Computed values

a-InGaZnO$_{4}$ obtained at a quenching rate of 270 K ps⁻¹, In atom (neighbours O at 2.05, 2.09, 2.11, 2.13 and 2.16 Å; nearest metal Zn at 3.07 Å; 2.3 Å from the defect) at an O vacancy (charge +2; the missing O was bonded to 3 In and 1 Ga; nearest metals In at 2.2 Å, In at 2.3 Å, Ga at 2.3 Å, In at 2.7 Å and In at 3.4 Å) by DFT-r2SCAN (remark: such values missed their lab check, which had only other elements; a learned potential made the glass; the structure isn't a minimum in HSE06) => C_Q (e²qQ/h) of ¹¹⁵In 289 MHz, quadrupole asymmetry parameter η 0.27